AgAlSSe (space group No. 9), (010) facet, d_slab = 12.5 Å | PBE+D3(BJ) (remark: doubtful: it includes the strain energy of another functional's geometry) | surface energy: 0.58 J/m²
FePd intermetallic (space group No. 166), (10-10) facet, d_slab = 3.9 Å | SevenNet-0 (machine-learned potential) | surface energy: 1.69 J/m²
HfTiC (space group R3m), (11-20) surface, 7.9 Å film | DFT-PBEsol | surface energy: 3.02 J/m²
ordered Mg0.2Hg0.8S (space group No. 119), (100) facet, d_slab = 8.3 Å | MACE-MPA-0 (machine-learned potential) | surface energy: 0.21 J/m²
WC-type WN, (11-20) facet, d_slab = 8.5 Å | DFT-PBE (remark: doubtful: it includes the strain energy of another functional's geometry) | surface energy: 1.66 J/m²
LaNiBN (space group No. 129), (100) facet, d_slab = 5.6 Å | SevenNet-l3i5 (machine-learned potential) | surface energy: 1.33 J/m²
rammelsbergite (NiAs2), (100) facet, d_slab = 9.3 Å | DFT (LDA) | surface energy: 1.61 J/m²
cadmium antimonide (CdSb) (space group No. 61), (001) facet, d_slab = 8.5 Å | DFT (r2SCAN) (remark: doubtful: it includes the strain energy of another functional's geometry) | surface energy: 0.34 J/m²